| Formula | Symmetry | System | Theory | Remark | Surface energy [J m⁻²] |
|---|---|---|---|---|---|
| Sr3SSe2(11-20) slab | #164 | thickness t = 6.5 Å | r²SCAN+D3(BJ)-ATM | - | 1.00 |
| MgZr4Cu(1 0 1) slab | #123 | thickness t = 12.1 Å | MACE-MPA-0 (machine-learned potential) | - | 1.61 |
| Ti2PdCu2Zn2 | R-3m | (10-11) surface, 10.8 Å film | PET-OMat-S (machine-learned potential) | - | 1.88 |
| PtCu8(0 0 1) slab | #139 | thickness t = 7.3 Å | mBEEF | doubtful: it includes the strain energy of another functional's geometry | 1.53 |
| Nb6CP2(1 1 0) slab | #12 | thickness t = 12.7 Å | r²SCAN+SOC | doubtful: it includes the strain energy of another functional's geometry | 2.72 |
| Ta2NbAsP2(0 1 0) slab | #38 | thickness t = 14.9 Å | MACE-MPA-0 (machine-learned potential) | - | 2.16 |
| V8Ir(1 1 0) slab | #139 | thickness t = 12.6 Å | HISS | doubtful: it includes the strain energy of another functional's geometry | 3.17 |
| CoPt2(0 0 1) slab | #141 | thickness t = 11.4 Å | r²SCAN | - | 2.35 |
| In8Sn3(1 0 0) slab | #12 | thickness t = 5.1 Å | HSE12 | doubtful: it includes the strain energy of another functional's geometry | 0.39 |
| Y5HfN6(0 1 0) slab | #12 | thickness t = 15.2 Å | HSE12s | doubtful: it includes the strain energy of another functional's geometry | 2.24 |
| Pd2CuAl3 | P-3m1 | (11-20) surface, 4.3 Å film | r²SCAN | - | 1.30 |
| Fe2PdNi(1 0 0) slab | #139 | thickness t = 5.4 Å | r²SCAN | - | 2.25 |